Simulation summary

MgIr4(110) (I4/m, tetragonal), 8.6-Å-thick slab by GGA-PBEsol => surface energy σ 3.41 J/m^2
LaH2I (R-3m, rhombohedral) by rVV10 => bulk modulus B 35 GPa
BaRuIrAs2 (I-4m2, tetragonal) by r2SCAN+SOC => near-Fermi-level density of states (DOS, window half-width ≈ 0.2 eV) 0.411 states/eV per atom
Ba2NiF6 (P-3m1, trigonal) by SCAN+rVV10 => net magnetization 0.22 Bohr magnetons per atom
CsHSe (P-1, triclinic), neutral V(Se) center, 36 atoms/cell by r2SCAN0 => calculated widest DOS gap near the Fermi level EF 4.378 eV, calculated highest occupied to lowest unoccupied eigenvalue gap 4.378 eV
Sc3PdAl3Si2 (P-62m), (10-10) surface, 5.7 Å film by PET-OMAD-S (machine-learned potential) => surface energy σ 1.58 J/m^2
Si(010) (P21/m, monoclinic), H-passivated thin film, t = 3.8 Å by GGA-PBEsol => γ (relative to bulk and molecular H2) 0.129 J/m^2
BiSbS3 (C2/m) by N12-SX => calculated bandgap energy 1.71 eV
HfTiNbSi6 (Cm, monoclinic) by r²SCAN => near-Fermi-level density of states (DOS, window half-width ≈ 0.4 eV) 0.526 states/eV per atom
PtGaSi (P4/nmm), neutral Ga-on-Si antisite, 24-atom cell, from the pure elements by AM05 (remark: doubtful: it includes the strain energy of another functional's geometry) => energy of formation 0.05 eV
Ca2Al7Ga (C222) by GGA-PBEsol => density 2.727 g/cm3, average nearest-neighbor distance 2.723 Å, lattice constant a 6.090 Å, lattice parameter b 11.12 Å, lattice parameter c 6.094 Å, avg. distance from Al to its 4 NNs 2.618 Å
Ta2Co2AlSb (I-42d), neutral Co vacancy, 24-atom cell, from the pure elements by r2SCAN+rVV10 (remark: doubtful: it includes the strain energy of another functional's geometry) => energy of formation 3.42 eV
CuCoS2, slab model of the (11-20) surface, thickness t ≈ 12 Å (ordered-cell indices) by GGA-PBEsol => ionization energy 5.36 eV
Ir3Co4Ag (P2/m, monoclinic) by DFT-LDA => near-Fermi-level density of states (DOS, window half-width ≈ 0.4 eV) 1.354 states/eV per atom, spin polarisation near the Fermi level -24.66 %, largest local spin magnetic moment μ_spin 1.659 μB
ZrNb2WN4 (P3m1, trigonal) by PET-OMAD-S (machine-learned potential) => lowest q = 0 optical phonon frequency ν_opt (minus sign if imaginary) 97.68 1/cm
BaFe2Al9 (P6/mmm, hexagonal), neutral V(Fe) center, 24 atoms/cell by GGA-PBEsol => near-Fermi-level density of states (DOS, window half-width ≈ 0.4 eV) 0.421 states/eV per atom
Sn2Ge3 (Cm, monoclinic), neutral Ge(Sn) center (site 1 of 4), tin-rich, 30 atoms/cell by PET-OMat-S (machine-learned potential) => energy of formation -0.03 eV
V3WRu2 (Cmmm), (010) surface, 19.1 Å film by GGA-PBEsol => near-Fermi-level density of states (DOS, window half-width ≈ 0.2 eV) 0.795 states/eV per atom
WNi3 (Pm-3n, cubic) by GGA-PBEsol => Voigt-Reuss-Hill Poisson ratio ν_VRH 0.403
Ga3AlP3As (Pmm2), (010) surface, 9.7 Å film by GGA-PBEsol => CBM depth below vacuum 4.51 eV
Y3Sc2AlIn2N8 (P2/m) by optB88-vdW => calculated bandgap energy 1.14 eV
V5W4Ru (P4/mmm, tetragonal) by GGA-PBEsol => bulk modulus B 269 GPa
MgZrO3(0001) (R-3, rhombohedral), 9.4-Å-thick slab by HSE => calculated Eg^dir 5.764 eV
La2ScZn(110) (P4mm, tetragonal), 5.0-Å-thick slab by GGA-PBEsol => surface energy σ 0.96 J/m^2